Simulation summary

MgZn3O4 [Pm-3m], neutral O vacancy (next to 6 Zn), 32-atom cell, from the pure elements by SevenNet-0 (machine-learned potential) → formation energy E_f 4.5 eV
NbTaCP [P-6m2] by DFT-PBE → compression modulus 177 GPa
WS3 [P4/ncc], atomically thin sheet, 2 layers by DFT (LDA) → electron affinity 4.9 eV
CdSn2SeTe2(010) surface [P21/m], 6.6 Å film by DFT-PBE → surface formation energy 0.3 J m⁻²